According to r²SCAN+rVV10, hexagonal NaHgBS3 (P-6c2, No. 188) has a formation energy per atom of -0.7 eV atom⁻¹.
According to LDA, cubic Li2IrZn (F-43m, No. 216) has a formation energy per atom of -0.2 eV atom⁻¹.